Relaxed structures from a DFT study of IrCl(CO)3 adsorbed on Ir(111) precovered with 5.8 NH per nm²

They can include metastable forms and reference structures, such as a clean host or a free molecule. Learned potentials proposed many of the starting structures, and made any amorphous part.

A slab (C3ClH6Ir97N6O3), relaxed in rev-vdW-DF2 with the first 64 atoms held:
116
Lattice="10.9144 0 0 -5.4572 9.4522 0 0 0 30" pbc="T T F"
Ir 1.364 0.788 6
Ir 4.093 0.788 6
Ir 6.822 0.788 6
Ir 9.55 0.788 6
Ir 0 3.151 6
Ir 2.729 3.151 6
Ir 5.457 3.151 6
Ir 8.186 3.151 6
Ir -1.364 5.514 6
Ir 1.364 5.514 6
Ir 4.093 5.514 6
Ir 6.822 5.514 6
Ir -2.729 7.877 6
Ir 0 7.877 6
Ir 2.729 7.877 6
Ir 5.457 7.877 6
Ir 0 0 8.228
Ir 2.729 0 8.228
Ir 5.457 0 8.228
Ir 8.186 0 8.228
Ir -1.364 2.363 8.228
Ir 1.364 2.363 8.228
Ir 4.093 2.363 8.228
Ir 6.822 2.363 8.228
Ir -2.729 4.726 8.228
Ir 0 4.726 8.228
Ir 2.729 4.726 8.228
Ir 5.457 4.726 8.228
Ir -4.093 7.089 8.228
Ir -1.364 7.089 8.228
Ir 1.364 7.089 8.228
Ir 4.093 7.089 8.228
Ir 0 1.575 10.456
Ir 2.729 1.575 10.456
Ir 5.457 1.575 10.456
Ir 8.186 1.575 10.456
Ir -1.364 3.938 10.456
Ir 1.364 3.938 10.456
Ir 4.093 3.938 10.456
Ir 6.822 3.938 10.456
Ir -2.729 6.301 10.456
Ir 0 6.301 10.456
Ir 2.729 6.301 10.456
Ir 5.457 6.301 10.456
Ir -4.093 8.665 10.456
Ir -1.364 8.665 10.456
Ir 1.364 8.665 10.456
Ir 4.093 8.665 10.456
Ir 1.364 0.788 12.684
Ir 4.093 0.788 12.684
Ir 6.822 0.788 12.684
Ir 9.55 0.788 12.684
Ir 0 3.151 12.684
Ir 2.729 3.151 12.684
Ir 5.457 3.151 12.684
Ir 8.186 3.151 12.684
Ir -1.364 5.514 12.684
Ir 1.364 5.514 12.684
Ir 4.093 5.514 12.684
Ir 6.822 5.514 12.684
Ir -2.729 7.877 12.684
Ir 0 7.877 12.684
Ir 2.729 7.877 12.684
Ir 5.457 7.877 12.684
Ir 2.729 0.005 14.891
Ir 1.345 2.354 14.934
Ir 4.091 2.367 14.927
Ir 6.83 2.37 14.863
Ir 9.552 2.358 14.933
Ir -2.714 4.724 14.948
Ir -0.006 4.722 14.905
Ir 2.726 4.728 14.886
Ir 5.458 4.72 14.879
Ir -1.366 7.076 14.903
Ir 1.371 7.085 14.865
Ir 4.097 7.083 14.948
Ir 6.811 7.087 14.915
Ir -5.453 9.445 14.865
Ir 0.004 9.447 14.912
Ir 2.732 9.45 14.923
Ir 5.438 1.554 17.117
Ir 8.146 1.566 17.109
Ir 1.331 3.902 17.079
Ir 4.036 3.932 17.117
Ir 0.008 6.305 17.102
Ir -1.356 8.71 17.092
Ir 1.369 8.651 17.11
Ir 4.119 8.711 17.094
Ir 2.774 1.629 17.151
Ir 6.82 3.899 17.195
Ir -2.681 6.327 17.223
Ir 2.694 6.32 17.232
Ir -4.096 8.696 17.203
Ir -0.009 1.604 17.264
Ir -1.351 3.978 17.253
Ir 5.418 6.289 17.261
N 6.789 2.285 18.423
N 6.858 5.483 18.418
N 1.27 7.135 18.437
N -2.643 7.965 18.425
N 5.409 9.422 18.449
N 4.018 5.433 18.453
C -1.367 4.042 19.236
H 6.794 2.28 19.45
H 6.957 5.422 19.439
Ir 0.443 3.114 19.457
H 4.009 5.424 19.48
H 1.262 7.155 19.462
H -2.635 8.003 19.451
H 5.423 9.38 19.473
Cl 2.794 1.618 19.563
O -2.092 4.411 20.116
C 1.295 4.477 20.424
C -0.167 2.019 20.879
O 1.861 5.313 20.996
O -0.481 1.331 21.755

A slab (C3ClH6Ir97N6O3), relaxed in rev-vdW-DF2 with the first 64 atoms held:
116
Lattice="10.9144 0 0 -5.4572 9.4522 0 0 0 30" pbc="T T F"
Ir 1.364 0.788 6
Ir 4.093 0.788 6
Ir 6.822 0.788 6
Ir 9.55 0.788 6
Ir 0 3.151 6
Ir 2.729 3.151 6
Ir 5.457 3.151 6
Ir 8.186 3.151 6
Ir -1.364 5.514 6
Ir 1.364 5.514 6
Ir 4.093 5.514 6
Ir 6.822 5.514 6
Ir -2.729 7.877 6
Ir 0 7.877 6
Ir 2.729 7.877 6
Ir 5.457 7.877 6
Ir 0 0 8.228
Ir 2.729 0 8.228
Ir 5.457 0 8.228
Ir 8.186 0 8.228
Ir -1.364 2.363 8.228
Ir 1.364 2.363 8.228
Ir 4.093 2.363 8.228
Ir 6.822 2.363 8.228
Ir -2.729 4.726 8.228
Ir 0 4.726 8.228
Ir 2.729 4.726 8.228
Ir 5.457 4.726 8.228
Ir -4.093 7.089 8.228
Ir -1.364 7.089 8.228
Ir 1.364 7.089 8.228
Ir 4.093 7.089 8.228
Ir 0 1.575 10.456
Ir 2.729 1.575 10.456
Ir 5.457 1.575 10.456
Ir 8.186 1.575 10.456
Ir -1.364 3.938 10.456
Ir 1.364 3.938 10.456
Ir 4.093 3.938 10.456
Ir 6.822 3.938 10.456
Ir -2.729 6.301 10.456
Ir 0 6.301 10.456
Ir 2.729 6.301 10.456
Ir 5.457 6.301 10.456
Ir -4.093 8.665 10.456
Ir -1.364 8.665 10.456
Ir 1.364 8.665 10.456
Ir 4.093 8.665 10.456
Ir 1.364 0.788 12.684
Ir 4.093 0.788 12.684
Ir 6.822 0.788 12.684
Ir 9.55 0.788 12.684
Ir 0 3.151 12.684
Ir 2.729 3.151 12.684
Ir 5.457 3.151 12.684
Ir 8.186 3.151 12.684
Ir -1.364 5.514 12.684
Ir 1.364 5.514 12.684
Ir 4.093 5.514 12.684
Ir 6.822 5.514 12.684
Ir -2.729 7.877 12.684
Ir 0 7.877 12.684
Ir 2.729 7.877 12.684
Ir 5.457 7.877 12.684
Ir 5.44 0.006 14.93
Ir -1.351 2.355 14.932
Ir 4.093 2.364 14.947
Ir 6.83 2.366 14.867
Ir -2.71 4.713 14.938
Ir 0.004 4.722 14.905
Ir 2.735 4.718 14.897
Ir 5.461 4.727 14.865
Ir -1.366 7.076 14.871
Ir 1.367 7.092 14.902
Ir 4.085 7.103 14.888
Ir 6.816 7.081 14.901
Ir -5.449 9.449 14.866
Ir -2.723 9.45 14.937
Ir 2.721 9.451 14.907
Ir 1.357 2.356 14.953
Ir 8.186 1.597 17.098
Ir 1.338 3.936 17.093
Ir 6.838 3.984 17.149
Ir -2.799 6.268 17.125
Ir 0.036 6.273 17.099
Ir 2.732 6.297 17.107
Ir 5.426 6.301 17.119
Ir 4.102 8.676 17.086
Ir -0.007 1.605 17.225
Ir 2.748 1.597 17.16
Ir 5.446 1.567 17.24
Ir 4.037 3.95 17.25
Ir -1.414 3.991 17.218
Ir 1.438 8.612 17.237
Ir -4.12 8.664 17.18
Ir -1.377 8.653 17.248
N 6.917 0.797 18.421
N 5.496 3.201 18.42
N 4.063 5.603 18.435
N -2.791 7.804 18.427
N 0.034 7.773 18.424
N 5.39 9.423 18.423
C -1.402 4.199 19.203
H 6.913 0.805 19.447
Ir 0.354 3.162 19.424
H 5.463 3.191 19.447
H 5.426 9.39 19.448
H 4.037 5.611 19.461
H -2.81 7.822 19.454
H 0.032 7.752 19.45
Cl 2.714 1.56 19.58
O -2.069 4.702 20.052
C 1.276 4.484 20.39
C -0.326 2.082 20.823
O 1.893 5.285 20.957
O -0.699 1.392 21.676

A slab (C3ClH6Ir97N6O3), relaxed in rev-vdW-DF2 with the first 64 atoms held:
116
Lattice="10.9144 0 0 -5.4572 9.4522 0 0 0 30" pbc="T T F"
Ir 1.364 0.788 6
Ir 4.093 0.788 6
Ir 6.822 0.788 6
Ir 9.55 0.788 6
Ir 0 3.151 6
Ir 2.729 3.151 6
Ir 5.457 3.151 6
Ir 8.186 3.151 6
Ir -1.364 5.514 6
Ir 1.364 5.514 6
Ir 4.093 5.514 6
Ir 6.822 5.514 6
Ir -2.729 7.877 6
Ir 0 7.877 6
Ir 2.729 7.877 6
Ir 5.457 7.877 6
Ir 0 0 8.228
Ir 2.729 0 8.228
Ir 5.457 0 8.228
Ir 8.186 0 8.228
Ir -1.364 2.363 8.228
Ir 1.364 2.363 8.228
Ir 4.093 2.363 8.228
Ir 6.822 2.363 8.228
Ir -2.729 4.726 8.228
Ir 0 4.726 8.228
Ir 2.729 4.726 8.228
Ir 5.457 4.726 8.228
Ir -4.093 7.089 8.228
Ir -1.364 7.089 8.228
Ir 1.364 7.089 8.228
Ir 4.093 7.089 8.228
Ir 0 1.575 10.456
Ir 2.729 1.575 10.456
Ir 5.457 1.575 10.456
Ir 8.186 1.575 10.456
Ir -1.364 3.938 10.456
Ir 1.364 3.938 10.456
Ir 4.093 3.938 10.456
Ir 6.822 3.938 10.456
Ir -2.729 6.301 10.456
Ir 0 6.301 10.456
Ir 2.729 6.301 10.456
Ir 5.457 6.301 10.456
Ir -4.093 8.665 10.456
Ir -1.364 8.665 10.456
Ir 1.364 8.665 10.456
Ir 4.093 8.665 10.456
Ir 1.364 0.788 12.684
Ir 4.093 0.788 12.684
Ir 6.822 0.788 12.684
Ir 9.55 0.788 12.684
Ir 0 3.151 12.684
Ir 2.729 3.151 12.684
Ir 5.457 3.151 12.684
Ir 8.186 3.151 12.684
Ir -1.364 5.514 12.684
Ir 1.364 5.514 12.684
Ir 4.093 5.514 12.684
Ir 6.822 5.514 12.684
Ir -2.729 7.877 12.684
Ir 0 7.877 12.684
Ir 2.729 7.877 12.684
Ir 5.457 7.877 12.684
Ir 2.731 0.006 14.918
Ir 5.459 0.003 14.91
Ir 8.181 0 14.889
Ir -1.355 2.356 14.933
Ir 1.352 2.363 14.938
Ir 4.085 2.372 14.904
Ir 6.844 2.369 14.899
Ir -2.714 4.701 14.93
Ir 0.005 4.722 14.909
Ir 2.737 4.722 14.89
Ir 5.461 4.731 14.872
Ir -1.363 7.073 14.881
Ir 1.379 7.088 14.915
Ir 4.106 7.117 14.944
Ir 6.814 7.087 14.897
Ir -5.455 9.449 14.861
Ir 2.759 1.546 17.138
Ir 5.444 1.591 17.062
Ir 8.186 1.581 17.107
Ir 1.35 3.936 17.098
Ir -2.728 6.306 17.091
Ir 0.004 6.298 17.108
Ir 2.736 6.257 17.09
Ir -1.386 8.631 17.113
Ir -4.058 8.658 17.079
Ir 0.026 1.615 17.239
Ir 1.348 8.656 17.222
Ir 4.087 8.662 17.237
Ir 4.046 3.906 17.255
Ir 6.865 3.906 17.273
Ir -1.361 3.962 17.254
Ir 5.453 6.327 17.269
N 8.151 0.082 18.445
N 5.45 3.031 18.441
N 6.919 5.568 18.435
N -0.071 7.833 18.429
N -5.339 9.411 18.395
N 3.996 5.538 18.457
C -1.311 4.133 19.236
Ir 0.45 3.115 19.45
H -5.278 9.377 19.418
H 8.17 0.089 19.471
H 5.391 2.986 19.465
H 3.962 5.537 19.483
H 7.044 5.536 19.454
H -0.099 7.825 19.454
Cl 2.772 1.513 19.553
O -1.971 4.603 20.116
C 1.354 4.439 20.43
C -0.234 2.014 20.83
O 1.963 5.24 21.005
O -0.632 1.309 21.659

A slab (C3ClH6Ir97N6O3), relaxed in rev-vdW-DF2 with the first 64 atoms held:
116
Lattice="10.9144 0 0 -5.4572 9.4522 0 0 0 30" pbc="T T F"
Ir 1.364 0.788 6
Ir 4.093 0.788 6
Ir 6.822 0.788 6
Ir 9.55 0.788 6
Ir 0 3.151 6
Ir 2.729 3.151 6
Ir 5.457 3.151 6
Ir 8.186 3.151 6
Ir -1.364 5.514 6
Ir 1.364 5.514 6
Ir 4.093 5.514 6
Ir 6.822 5.514 6
Ir -2.729 7.877 6
Ir 0 7.877 6
Ir 2.729 7.877 6
Ir 5.457 7.877 6
Ir 0 0 8.228
Ir 2.729 0 8.228
Ir 5.457 0 8.228
Ir 8.186 0 8.228
Ir -1.364 2.363 8.228
Ir 1.364 2.363 8.228
Ir 4.093 2.363 8.228
Ir 6.822 2.363 8.228
Ir -2.729 4.726 8.228
Ir 0 4.726 8.228
Ir 2.729 4.726 8.228
Ir 5.457 4.726 8.228
Ir -4.093 7.089 8.228
Ir -1.364 7.089 8.228
Ir 1.364 7.089 8.228
Ir 4.093 7.089 8.228
Ir 0 1.575 10.456
Ir 2.729 1.575 10.456
Ir 5.457 1.575 10.456
Ir 8.186 1.575 10.456
Ir -1.364 3.938 10.456
Ir 1.364 3.938 10.456
Ir 4.093 3.938 10.456
Ir 6.822 3.938 10.456
Ir -2.729 6.301 10.456
Ir 0 6.301 10.456
Ir 2.729 6.301 10.456
Ir 5.457 6.301 10.456
Ir -4.093 8.665 10.456
Ir -1.364 8.665 10.456
Ir 1.364 8.665 10.456
Ir 4.093 8.665 10.456
Ir 1.364 0.788 12.684
Ir 4.093 0.788 12.684
Ir 6.822 0.788 12.684
Ir 9.55 0.788 12.684
Ir 0 3.151 12.684
Ir 2.729 3.151 12.684
Ir 5.457 3.151 12.684
Ir 8.186 3.151 12.684
Ir -1.364 5.514 12.684
Ir 1.364 5.514 12.684
Ir 4.093 5.514 12.684
Ir 6.822 5.514 12.684
Ir -2.729 7.877 12.684
Ir 0 7.877 12.684
Ir 2.729 7.877 12.684
Ir 5.457 7.877 12.684
Ir -1.367 2.367 14.907
Ir 1.367 2.376 14.911
Ir 4.093 2.373 14.922
Ir 6.821 2.358 14.923
Ir -2.721 4.733 14.858
Ir -0.001 4.73 14.923
Ir 2.714 4.725 14.923
Ir 5.456 4.72 14.921
Ir -4.083 7.081 14.88
Ir -1.345 7.086 14.942
Ir 1.361 7.095 14.896
Ir 4.093 7.095 14.889
Ir -5.444 9.447 14.897
Ir -2.745 9.448 14.898
Ir -0.012 9.446 14.899
Ir 2.737 9.444 14.895
Ir 0.045 1.573 17.089
Ir 2.676 1.583 17.118
Ir -1.382 3.942 17.098
Ir 4.106 3.967 17.131
Ir 6.821 3.962 17.104
Ir 2.709 6.315 17.057
Ir 5.413 6.269 17.086
Ir 1.363 8.628 17.141
Ir 5.474 1.634 17.213
Ir 8.195 1.588 17.209
Ir -2.709 6.255 17.185
Ir -1.356 8.658 17.221
Ir 1.34 3.866 17.266
Ir 0.043 6.327 17.277
Ir 4.063 8.623 17.252
Ir -4.11 8.656 17.279
N 6.82 0.742 18.417
N 4.034 0.879 18.399
N 9.635 0.852 18.408
N 8.182 4.655 18.429
N 5.407 7.733 18.447
N -2.7 7.815 18.435
C 1.096 3.614 19.266
C -0.061 6.295 19.307
H 6.819 0.757 19.443
H 4.023 0.902 19.426
H 9.677 0.89 19.433
Ir 1.752 5.515 19.449
Cl 4.12 4.231 19.529
H -2.701 4.683 19.456
H -2.593 7.731 19.455
H 5.399 7.699 19.473
O 0.738 2.796 20.048
O -0.889 6.593 20.125
C 1.992 5.884 21.265
O 2.146 6.134 22.387

A slab (C3ClH6Ir97N6O3), relaxed in rev-vdW-DF2 with the first 64 atoms held:
116
Lattice="10.9144 0 0 -5.4572 9.4522 0 0 0 30" pbc="T T F"
Ir 1.364 0.788 6
Ir 4.093 0.788 6
Ir 6.822 0.788 6
Ir 9.55 0.788 6
Ir 0 3.151 6
Ir 2.729 3.151 6
Ir 5.457 3.151 6
Ir 8.186 3.151 6
Ir -1.364 5.514 6
Ir 1.364 5.514 6
Ir 4.093 5.514 6
Ir 6.822 5.514 6
Ir -2.729 7.877 6
Ir 0 7.877 6
Ir 2.729 7.877 6
Ir 5.457 7.877 6
Ir 0 0 8.228
Ir 2.729 0 8.228
Ir 5.457 0 8.228
Ir 8.186 0 8.228
Ir -1.364 2.363 8.228
Ir 1.364 2.363 8.228
Ir 4.093 2.363 8.228
Ir 6.822 2.363 8.228
Ir -2.729 4.726 8.228
Ir 0 4.726 8.228
Ir 2.729 4.726 8.228
Ir 5.457 4.726 8.228
Ir -4.093 7.089 8.228
Ir -1.364 7.089 8.228
Ir 1.364 7.089 8.228
Ir 4.093 7.089 8.228
Ir 0 1.575 10.456
Ir 2.729 1.575 10.456
Ir 5.457 1.575 10.456
Ir 8.186 1.575 10.456
Ir -1.364 3.938 10.456
Ir 1.364 3.938 10.456
Ir 4.093 3.938 10.456
Ir 6.822 3.938 10.456
Ir -2.729 6.301 10.456
Ir 0 6.301 10.456
Ir 2.729 6.301 10.456
Ir 5.457 6.301 10.456
Ir -4.093 8.665 10.456
Ir -1.364 8.665 10.456
Ir 1.364 8.665 10.456
Ir 4.093 8.665 10.456
Ir 1.364 0.788 12.684
Ir 4.093 0.788 12.684
Ir 6.822 0.788 12.684
Ir 9.55 0.788 12.684
Ir 0 3.151 12.684
Ir 2.729 3.151 12.684
Ir 5.457 3.151 12.684
Ir 8.186 3.151 12.684
Ir -1.364 5.514 12.684
Ir 1.364 5.514 12.684
Ir 4.093 5.514 12.684
Ir 6.822 5.514 12.684
Ir -2.729 7.877 12.684
Ir 0 7.877 12.684
Ir 2.729 7.877 12.684
Ir 5.457 7.877 12.684
Ir 5.45 9.45 14.848
Ir 2.729 0.008 14.9
Ir 5.454 0.006 14.879
Ir 1.351 2.352 14.925
Ir 4.103 2.36 14.95
Ir 6.834 2.365 14.872
Ir 9.551 2.355 14.926
Ir -2.71 4.717 14.915
Ir -0.001 4.719 14.899
Ir 2.728 4.725 14.884
Ir 5.463 4.718 14.88
Ir -1.352 7.082 14.898
Ir 1.375 7.085 14.878
Ir 4.099 7.082 14.94
Ir 6.814 7.088 14.906
Ir 2.709 9.437 14.957
Ir 2.755 1.605 17.149
Ir 8.183 1.586 17.107
Ir 1.344 3.896 17.081
Ir 4.041 3.932 17.121
Ir -2.697 6.34 17.116
Ir -0.028 6.288 17.1
Ir -1.443 8.628 17.103
Ir -4.083 8.681 17.107
Ir 4.125 8.703 17.116
Ir 5.443 1.631 17.203
Ir 6.843 3.955 17.19
Ir 2.72 6.302 17.2
Ir -0.006 1.598 17.265
Ir -1.339 3.977 17.261
Ir 5.454 6.319 17.268
Ir 1.408 8.657 17.262
N 6.884 2.379 18.432
N 4.05 5.444 18.448
N 6.924 5.566 18.423
N 1.292 7.009 18.432
N -5.421 9.39 18.417
N -0.127 9.435 18.355
C -1.366 4.033 19.239
H 5.262 0.007 19.379
H 7.038 5.495 19.441
H -5.373 9.334 19.439
H 6.891 2.396 19.46
Ir 0.439 3.096 19.457
H 4.019 5.447 19.473
H 1.302 6.999 19.458
Cl 2.79 1.576 19.562
O -2.097 4.388 20.119
C 1.308 4.436 20.435
C -0.183 1.987 20.863
O 1.897 5.26 21.003
O -0.513 1.29 21.726

A slab (C3ClH6Ir97N6O3), relaxed in rev-vdW-DF2 with the first 64 atoms held:
116
Lattice="10.9144 0 0 -5.4572 9.4522 0 0 0 30" pbc="T T F"
Ir 1.364 0.788 6
Ir 4.093 0.788 6
Ir 6.822 0.788 6
Ir 9.55 0.788 6
Ir 0 3.151 6
Ir 2.729 3.151 6
Ir 5.457 3.151 6
Ir 8.186 3.151 6
Ir -1.364 5.514 6
Ir 1.364 5.514 6
Ir 4.093 5.514 6
Ir 6.822 5.514 6
Ir -2.729 7.877 6
Ir 0 7.877 6
Ir 2.729 7.877 6
Ir 5.457 7.877 6
Ir 0 0 8.228
Ir 2.729 0 8.228
Ir 5.457 0 8.228
Ir 8.186 0 8.228
Ir -1.364 2.363 8.228
Ir 1.364 2.363 8.228
Ir 4.093 2.363 8.228
Ir 6.822 2.363 8.228
Ir -2.729 4.726 8.228
Ir 0 4.726 8.228
Ir 2.729 4.726 8.228
Ir 5.457 4.726 8.228
Ir -4.093 7.089 8.228
Ir -1.364 7.089 8.228
Ir 1.364 7.089 8.228
Ir 4.093 7.089 8.228
Ir 0 1.575 10.456
Ir 2.729 1.575 10.456
Ir 5.457 1.575 10.456
Ir 8.186 1.575 10.456
Ir -1.364 3.938 10.456
Ir 1.364 3.938 10.456
Ir 4.093 3.938 10.456
Ir 6.822 3.938 10.456
Ir -2.729 6.301 10.456
Ir 0 6.301 10.456
Ir 2.729 6.301 10.456
Ir 5.457 6.301 10.456
Ir -4.093 8.665 10.456
Ir -1.364 8.665 10.456
Ir 1.364 8.665 10.456
Ir 4.093 8.665 10.456
Ir 1.364 0.788 12.684
Ir 4.093 0.788 12.684
Ir 6.822 0.788 12.684
Ir 9.55 0.788 12.684
Ir 0 3.151 12.684
Ir 2.729 3.151 12.684
Ir 5.457 3.151 12.684
Ir 8.186 3.151 12.684
Ir -1.364 5.514 12.684
Ir 1.364 5.514 12.684
Ir 4.093 5.514 12.684
Ir 6.822 5.514 12.684
Ir -2.729 7.877 12.684
Ir 0 7.877 12.684
Ir 2.729 7.877 12.684
Ir 5.457 7.877 12.684
Ir 2.736 0.005 14.889
Ir 8.185 0.008 14.916
Ir -1.357 2.353 14.906
Ir 1.372 2.373 14.907
Ir 4.094 2.363 14.902
Ir 6.815 2.361 14.88
Ir -2.729 4.732 14.899
Ir -0.005 4.721 14.896
Ir 2.736 4.716 14.882
Ir 5.468 4.716 14.902
Ir -4.094 7.096 14.915
Ir -1.349 7.088 14.901
Ir 1.377 7.09 14.912
Ir 4.084 7.08 14.915
Ir -5.451 9.445 14.907
Ir -0.012 9.444 14.918
Ir 0.032 1.577 17.119
Ir -1.364 3.937 17.104
Ir 1.347 3.934 17.125
Ir 6.853 3.95 17.142
Ir -2.715 6.303 17.101
Ir 0.018 6.287 17.114
Ir 5.465 6.271 17.111
Ir 4.096 8.658 17.092
Ir 2.772 1.641 17.163
Ir 5.392 1.567 17.165
Ir 4.154 3.873 17.163
Ir -1.348 8.635 17.168
Ir 1.357 8.663 17.154
Ir 8.266 1.548 17.269
Ir 2.741 6.355 17.295
Ir -4.151 8.625 17.285
N 6.771 0.787 18.39
N 1.386 0.865 18.419
N 8.223 3.221 18.432
N 1.305 5.464 18.429
N 4.176 5.455 18.424
N -2.692 7.807 18.433
H 6.792 0.826 19.422
H 1.374 0.896 19.442
H 4.207 5.457 19.448
H 8.229 3.245 19.457
H 1.28 5.404 19.45
H -2.728 7.749 19.454
O -1.3 5.617 20.748
C -0.698 6.603 20.811
Ir 0.251 8.182 21.043
C 1.946 7.275 21.198
C -1.349 9.251 21.166
O 3.18 0.461 21.293
O 2.966 6.769 21.339
Cl 6.896 0.716 21.57

A slab (H6Ir96N6), relaxed in rev-vdW-DF2 with the first 64 atoms held:
108
Lattice="10.9144 0 0 -5.4572 9.4522 0 0 0 30" pbc="T T F"
Ir 1.364 0.788 6
Ir 4.093 0.788 6
Ir 6.822 0.788 6
Ir 9.55 0.788 6
Ir 0 3.151 6
Ir 2.729 3.151 6
Ir 5.457 3.151 6
Ir 8.186 3.151 6
Ir -1.364 5.514 6
Ir 1.364 5.514 6
Ir 4.093 5.514 6
Ir 6.822 5.514 6
Ir -2.729 7.877 6
Ir 0 7.877 6
Ir 2.729 7.877 6
Ir 5.457 7.877 6
Ir 0 0 8.228
Ir 2.729 0 8.228
Ir 5.457 0 8.228
Ir 8.186 0 8.228
Ir -1.364 2.363 8.228
Ir 1.364 2.363 8.228
Ir 4.093 2.363 8.228
Ir 6.822 2.363 8.228
Ir -2.729 4.726 8.228
Ir 0 4.726 8.228
Ir 2.729 4.726 8.228
Ir 5.457 4.726 8.228
Ir -4.093 7.089 8.228
Ir -1.364 7.089 8.228
Ir 1.364 7.089 8.228
Ir 4.093 7.089 8.228
Ir 0 1.575 10.456
Ir 2.729 1.575 10.456
Ir 5.457 1.575 10.456
Ir 8.186 1.575 10.456
Ir -1.364 3.938 10.456
Ir 1.364 3.938 10.456
Ir 4.093 3.938 10.456
Ir 6.822 3.938 10.456
Ir -2.729 6.301 10.456
Ir 0 6.301 10.456
Ir 2.729 6.301 10.456
Ir 5.457 6.301 10.456
Ir -4.093 8.665 10.456
Ir -1.364 8.665 10.456
Ir 1.364 8.665 10.456
Ir 4.093 8.665 10.456
Ir 1.364 0.788 12.684
Ir 4.093 0.788 12.684
Ir 6.822 0.788 12.684
Ir 9.55 0.788 12.684
Ir 0 3.151 12.684
Ir 2.729 3.151 12.684
Ir 5.457 3.151 12.684
Ir 8.186 3.151 12.684
Ir -1.364 5.514 12.684
Ir 1.364 5.514 12.684
Ir 4.093 5.514 12.684
Ir 6.822 5.514 12.684
Ir -2.729 7.877 12.684
Ir 0 7.877 12.684
Ir 2.729 7.877 12.684
Ir 5.457 7.877 12.684
Ir 5.445 0.004 14.941
Ir 1.362 2.349 14.9
Ir 9.548 2.349 14.905
Ir 4.107 2.368 14.928
Ir 6.827 2.365 14.872
Ir 0.002 4.735 14.89
Ir 2.738 4.721 14.906
Ir 5.461 4.732 14.875
Ir 8.179 4.73 14.913
Ir -1.367 7.083 14.879
Ir 1.366 7.095 14.913
Ir 4.09 7.105 14.896
Ir 6.818 7.09 14.92
Ir -5.451 9.446 14.868
Ir -2.719 9.437 14.924
Ir 2.718 9.447 14.916
Ir 2.72 1.616 17.073
Ir 8.214 1.619 17.116
Ir 1.311 3.91 17.067
Ir -1.373 3.955 17.06
Ir 0.023 6.218 17.14
Ir 2.73 6.289 17.116
Ir 5.434 6.299 17.123
Ir 4.109 8.683 17.104
Ir 0.003 1.624 17.152
Ir 6.878 3.98 17.173
Ir -2.766 6.235 17.154
Ir 1.438 8.605 17.224
Ir -4.119 8.696 17.223
Ir 5.418 1.571 17.256
Ir 4.026 3.929 17.283
Ir -1.393 8.668 17.265
N 10.833 0.063 18.436
N 6.917 0.797 18.401
N 5.518 3.205 18.431
N 4.066 5.599 18.441
N -2.791 7.787 18.439
N 0.032 7.763 18.411
H 6.919 0.801 19.426
H 0.043 7.748 19.436
H 10.817 0.089 19.46
H 5.516 3.203 19.456
H 4.047 5.61 19.465
H -2.8 7.784 19.464
